{"compound": "MoH2Cp2 adsorbed on Mo(110) precovered with 4.6 NH per nm²", "system": "slab cell with a surface area of 1.75 nm²", "method": "rev-vdW-DF2", "remark": "this method missed its lab check on clean surfaces; an adsorbate's ring lies on the surface, and has nearly left its metal; an adsorbed state may be short-lived; it may split as it lands", "change in adsorption energy relative to the clean surface (positive = weaker binding) [eV]": 0.64}
{"compound": "uncovered (110) face of tantalum", "system": "surface Ta atom (bonded to 10 Ta, and to B and Cl of the adsorbate; 0.1 Å above the adsorbate-free surface's top heavy atom; one of 2 alike) beside the adsorbed product of the step BCl3 → BCl2* + Cl*, θ = 0.81 nm⁻²", "method": "r²SCAN+rVV10", "remark": "the product may have lower forms", "length of the shortest tantalum–tantalum bond [Å]": 2.81, "maximum Ta–Ta bond length [Å]": 3.34, "Ta–B bond length to the adsorbate [Å]": 2.55, "Ta–Cl bond length to the adsorbate [Å]": 2.78}
{"compound": "OH-covered monoclinic HfO₂(-111) (2.3 terminal OH nm⁻², 2.3 bridging OH nm⁻²)", "system": "band of the O-H stretch of hydrogen-bonded OH bonded to two Hf (2 modes per cell) at the reacting site before the step O-H* + Si2Cl6 → O-Si(SiCl3)Cl2* + HCl (SiCl3 = trichlorosilyl), 1.3 nm² per periodic cell", "method": "DFT (PBEsol)", "remark": "not checked against measurements; rough, from few k-points", "infrared intensity per cell, sum of the two in-plane polarizations [km/mol]": 5000}
{"compound": "(001) silicon with Hf₀.₅Zr₀.₅O₂ over an interlayer of SiO₂", "system": "O atom (bonded to 2 Si at 1.67 Å with an angle of 164°; 2.7 Å from the defect's centre; 2.8 Å into the amorphous SiO2 from the Si/SiO2 interface at the channel's lower face) at interstitial H (charge +1; 2.8 Å into the amorphous SiO2 from the SiO2/Hf0.5Zr0.5O2 interface nearest the channel's lower face) in a stack", "method": "HSE06 hybrid DFT", "remark": "one small model of the interface", "IAO partial charge on O in the ground state [e]": -0.90}
{"compound": "H₃O⁺-mediated Ga–O bond hydrolysis in GaF₂(H₂O)–OGa(OH)₂(H₂O) (Ga₂O₃ cluster model) in aqueous solution", "system": "hydrolytic pathway, 1 M etchant, 3 added explicit waters", "method": "r²SCAN-D4/SMD//B3LYP-D4", "remark": "this method missed its lab check; includes the metal's uptake of water; the metal may hold too few waters; forms with a further bridge, which can be much lower, were left out", "G(reactant complex) − G(separated reactants) at 25 °C [kJ/mol]": -42.4, "product-complex free energy at 25 °C, referenced to the free reactants [kJ/mol]": -30.5}
{"compound": "V_Si near the SiO₂/Si₀.₅Ge₀.₅(001) interface (Si₀.₅Ge₀.₅ pseudomorphic to Si)", "system": "a-SiO₂ side, 0.6 Å from interface 1, local coordination 1 Ge + 2 O + 1 Si", "method": "TASK", "remark": "one site in one model; its rebonding leaves an atom further out short of a bond; not converged with the cell's size; the same calculation in HSE06 missed its lab check", "(-1/-2) charge transition level above the VBM of Si₀.₅Ge₀.₅ [eV]": 0.58}
{"compound": "diamond cubic silicon", "system": "nearest-neighbor Te_Si–Cᵢ pair, total magnetic moment 1 μB for q = +1 and 0 μB for q = 0", "method": "r²SCAN + one-dimensional multiphonon theory with HSE06 coupling", "remark": "from an extrapolated curve; other routes probably dominate; such values missed their lab check badly, and real capture can be far faster", "direct multiphonon-emission cross section for valence-band hole capture at 300 K, q = 0 [cm²]": 3.2e-17}
{"compound": "uncovered (0001) face of ruthenium", "system": "band of the umbrella of CH3 bonded to C (mixed with the antisymmetric deformation of CH3 bonded to C; 5 modes per cell) at the reacting site after the step Cu(acac)2 → Cu(acac)* + acac*, 1.0 nm² per periodic cell", "method": "r²SCAN+rVV10", "remark": "such values missed their lab check in r2SCAN+rVV10; the product may have lower forms", "min. harmonic freq. in the band [1/cm]": 1353, "ν̃_harm of the band's highest-wavenumber component [1/cm]": 1391}
{"compound": "substitutional B at the Ge dangling-bond position (2 Ge + 1 O back bonds) near HfO₂/Ge(001)", "system": "distance from interface 2 0.3 Å, within Ge, underside (001) face adjoining HfO₂", "method": "TASK", "remark": "one site in one model; shallow levels aren't counted", "thermodynamically stable charge state across the entire band gap of Ge [e]": 0.00}
{"compound": "TiF₃-NHTi(OH)₃ dissolved in water", "system": "dash indicates the target bond, before onset of attack", "method": "ωB97M-V/SMD//B3LYP-D4", "Wiberg bond order between the central Ti and the leaving N": 1.19, "intrinsic atomic orbital partial charge on the central titanium atom [e]": 1.63, "charge of the departing N atom in the intrinsic atomic orbital basis [e]": -0.93, "HOMO level [eV]": -10.385, "E_LUMO (possibly a diffuse state) [eV]": 0.105}
{"compound": "SiO2 on Si(001) (model 3)", "system": "Si atom (bonded to 3 O at 1.63 to 1.65 Å and 1 Si at 2.53 Å; 1.3 Å from the defect's centre; 4.6 Å into the amorphous SiO2 from the interface) at an O vacancy (charge 0; 5.6 Å into the amorphous SiO2 from the interface) in a stack", "method": "PBEsol ΔSCF on HSE06 geometries", "remark": "atoms' shifts narrowly missed their lab check; one small model of the interface; the frozen core made Si's shifts 12% too large in test molecules; includes this model's interface dipole", "Si 2p core-level shift relative to the mean binding energy inside defect-free Si [eV]": 3.27, "initial-state contribution to the Si 2p core-level shift relative to the mean line position inside the defect-free Si [eV]": 1.62, "contribution of final-state effects to ΔEB(Si 2p), measured from the mean EB inside the Si without the defect [eV]": 1.65}
{"compound": "amorphous oxide of In and Zn in the atomic ratio 1:3", "system": "O atom (bonded to 1 In and 3 Zn; 3.04 Å from the defect) at an O vacancy with one H 3.0 Å away (charge -1; as H on metal; the missing O was bonded to 1 In and 3 Zn; the metals nearest to the vacant site are Zn at 1.4 Å, Zn at 1.5 Å, In at 2.1 Å, Zn at 2.5 Å and Zn at 3.2 Å)", "method": "r2SCAN meta-GGA", "remark": "not checked against measurements; a learned potential made the glass; it may ionize in a larger cell; metals trap two of the electrons, and in HSE06 such forms are almost never as stable as charge +1; without the cell's charged background, about 0.2 eV higher per unit of positive charge; with the core hole its sign may differ", "initial-state O 1s core-level binding energy shift relative to the O average in the defect-free film [eV]": -0.17, "initial-state ΔBE(O 1s) vs. the same atom without the defect [eV]": -0.15}
{"compound": "CH4 adsorbed on bare InAs(110)", "system": "coverage 0.64 per nm², intact", "method": "ωB97M-V//r²SCAN+rVV10", "remark": "the same calculation in r2SCAN+rVV10 missed its lab check", "adsorption energy, negative when adsorption is favourable [eV]": -0.24}
{"compound": "InGaZnO₄ (amorphous, quench rate = 3 K/ps)", "system": "O atom (bonded to 1 In, 1 Ga and 2 Zn; 2.93 Å from the defect) at an O vacancy (charge 0; the missing O was bonded to 1 In, 1 Ga and 1 Zn; nearest metals Ga at 1.6 Å, Zn at 1.6 Å, In at 1.9 Å, Ga at 3.5 Å and Ga at 3.6 Å)", "method": "r2SCAN meta-GGA", "remark": "not checked against measurements; a learned potential made the glass; with the core hole its sign may differ", "initial-state O 1s core-level binding energy shift relative to the O average in the defect-free film [eV]": 0.47, "initial-state ΔBE(O 1s) vs. the same atom without the defect [eV]": 0.01}
{"compound": "gas-phase dissociation Pt(CO)2(NCMe)⁻ (in loosely held pieces) → Pt(CO)(NCMe)⁻ (rearranged) + CO", "system": "NCMe: acetonitrile", "method": "ωB97M-V//ωB97X-D3(BJ)", "remark": "not checked against measurements; the ion may have a lower form", "fragmentation energy at 0 K [eV]": 1.06}
{"compound": "single F-for-O substitution in an amorphous oxide with cation composition In:Ga:Zn = 1:2:1", "system": "mean value over the sites", "method": "r2SCAN meta-GGA", "remark": "a learned potential made the glass; not checked against measurements; a lower hop is often missed; one hop doesn't show how mobile it is", "lowest single-hop migration barrier of F, charge +1 [eV]": 1.74}
{"compound": "β-Si₃N₄(0001) termination carrying 6.0 NH₂ + 6.0 NH per nm²", "system": "O atom (in a molecule with no bond to the surface; bonded to C; accepting an H bond from N) of intact adsorbed EtCOOH, θ = 0.67 nm⁻²", "method": "r²SCAN on r²SCAN+rVV10 geometries", "O Bader charge (ground state) [e]": -1.24, "QTAIM charge of O in the presence of the core hole, including the hole's charge [e]": -0.69, "adsorbate's uptake of Bader electrons in response to core ionisation (overstates the charge transfer)": 0.11}
{"compound": "BiSbTe₃", "space_group": "No. 10", "system": "Gd_Bi, chemically ordered alloy", "method": "HSE06 hybrid DFT", "nearest-neighbour distance dNN of Gd (neighbour: Te), charge 0 [Å]": 3.10, "displacement of Gd from the lattice site in charge state 0 [Å]": 0.13}
{"compound": "AlN", "space_group": "P63mc", "system": "recoiling Al atom, wurtzite structure, bonded to 4 N, 192-atom cell at 0 K, kicked about 3° off [000-1], 69° from pointing at a bonded neighbour, on a line that passes 0.2 Å from the N atom 3.1 Å ahead, one trajectory after a recoil of 106 eV", "method": "r2SCAN meta-GGA", "remark": "not checked against measurements", "trajectory maximum of E_pot − E_pot(perfect crystal) [eV]": 72.11}
{"compound": "free-standing Hf₀.₅Zr₀.₅O₂ slab (parent phase: monoclinic P21/c, orientation: (-111), cation layers: 6)", "system": "alternating Hf and Zr planes, bare slab, 2 Sc replacing Hf plus 1 O vacancy per 44 Å² in-plane cell, dopants in the topmost cation layer", "method": "LDA on r²SCAN+rVV10 geometries", "remark": "not checked against measurements", "E_sol, Sc from bixbyite Sc₂O₃, monoclinic HfO₂ given off [eV per Sc]": 0.064, "change in vacuum-level discontinuity on dopant incorporation (surface near the dopants minus remote surface) [eV]": -0.78}
{"compound": "cyclo[CCHCHCHCH]* on Al/Ru-terminated RuAl(110)", "method": "rev-vdW-DF2", "remark": "this method missed its lab check", "E_form using CH₄ gas and H₂ gas as references [eV]": 4.89}
{"compound": "amorphous oxide of Ga and Zn in the atomic ratio 1:1", "system": "Ga atom (bonded to 4 O; 3.61 Å from the defect) at an O vacancy (charge +2; the missing O was bonded to 2 Ga and 1 Zn; nearest metals Ga at 2.0 Å, Ga at 2.1 Å, Zn at 2.5 Å, Ga at 3.3 Å and Ga at 3.4 Å)", "method": "r2SCAN meta-GGA", "remark": "such values missed their lab check; a learned potential made the glass", "gallium-71 quadrupolar coupling C_Q [MHz]": 22.3, "asymmetry parameter of the nuclear quadrupole interaction": 0.58}
{"compound": "cobalt monosilicide", "space_group": "No. 198", "system": "freestanding 1.1-nm-thick (100)-oriented thin film, 20 atomic layers thick, Co/Si termination on both sides, each cut 0.87 Å above the adjacent Co/Si layer, ordered Cl adsorption on the top side at a coverage of 5.2 atoms/nm²", "method": "PBEsol on rescaled r²SCAN geometries", "remark": "functionals differ widely on its moments", "DOS(EF) normalised by the number of atoms in the conductor [states/(eV atom)]": 0.569}
{"compound": "the aqueous half-reaction [CeF4(H2O)4] + e⁻ ⇌ [CeF4(H2O)3]⁻ + H2O", "method": "ωB97M-V/SMD//B3LYP-D4 with no outer waters and a literature proton hydration energy", "remark": "this method missed its lab check; the method's mean absolute error on like measurements is 0.49 V", "E° vs SHE [V]": 0.60}